DFT results

r2SCAN+rVV10 predicts that ZrO2:(Al,Ta) in the polar Pca2₁ phase, on 6.25% and 6.25% of cation sites respectively (stress-free, one quasi-random Zr28Al2Ta2O64 cell) (remark: not checked against measurements) has a mean optical permittivity of 5.00.